crystal  space group  theory  remark  bulk modulus [GPa]
Ti2Pt2Pd  P4/mbm  MACE-MPA-0 (machine-learned potential)  -  165
Hg2InSe  C2/m, No. 12  GGA-PBEsol  -  13
SrPdP  Amm2, No. 38  r²SCAN  -  81
Ag9Cu  P4/m  MACE-MPA-0 (machine-learned potential)  -  85
Mg2Cu3Ga  P63/mmc  HSE  -  86
Sr2Au3Ga  Pmm2  GGA-PBEsol  -  55
Ga5N2As2Sb  R3m, No. 160  GGA-PBEsol  -  80
Sc2MnRh3  Cmmm, No. 65  MACE-MPA-0 (machine-learned potential)  -  148
MgTa2Se2S2  Pnnm  r²SCAN  -  89
Ca2Pd3Bi  R-3m, No. 166  GGA-PBEsol  -  88
GaAl2NP2  Imm2, No. 44  MACE-MPA-0 (machine-learned potential)  -  103
Y2RuCo  Fm-3m, No. 225  SevenNet-l3i5 (machine-learned potential)  -  87
In2AlAs2Sb  Cm  PET-OMat-S (machine-learned potential)  -  48
Ta2Co6B  Fm-3m  GGA-PBEsol  -  276
CaBiO3  R-3, No. 148  GGA-PBEsol  -  111
K2MnF5  P4/mmm, No. 123  r²SCAN  not the ground state  27
NaAgTeI6  R3  HSE06+D3  -  9
Ge2PtSe2Te2  C2/m, No. 12  rVV10  -  36
Pb3Sn3S4TeSe  Cm, No. 8  PET-OMAD-S (machine-learned potential)  -  52
Hf3ZrTi4Mn4Ru4  P-43m  GGA-PBEsol  -  198
In2SbSe  C2/m, No. 12  PET-MAD-S 1.6 (machine-learned potential)  -  54
Mg2Al3B10  P6/mmm  HISS  -  191
InAlGaSe3  Cm  PET-OMAD-S+D3(BJ) (machine-learned potential)  -  33
Pd20Ag3Au  I4/mmm, No. 139  EAM (force field)  -  177